Computed values

We ran DFT-PBEsol on Bi at the Ru position (Bi_Ru) in Ru2Al3 [I4/mmm, #139] (1 in 10) (remark: doubtful: the average over energy may be far from the value at the Fermi level itself, and can even change the other way) and found that its density of states within about 0.4 eV of the Fermi level is 0.305 states/eV per atom. We ran optB88-vdW on the (110) surface of Hf2MnRh [P4/mmm] (8.9 Å film) (remark: doubtful: it includes the strain energy of another functional's geometry) and found that its surface energy is 2.40 J/m2.